DFT results

According to PBE0-D3(BJ), the gas-phase reaction SiH2Cl2 + NH3 → SiH2Cl(NH2) + HCl has an enthalpy of reaction at 298 K of 29.1 kJ/mol and an entropy of reaction at 298 K and 1 bar of 2 J/(mol K).
According to rev-vdW-DF2//PBE0-D3(BJ), the gas-phase reaction cyclo[CH(SiH3)CHCHCHCH] → cyclo[C(SiH2)CHCHCHCH] + H2 (remark: not checked against measurements) has an enthalpy of reaction at 298 K of 160.0 kJ/mol.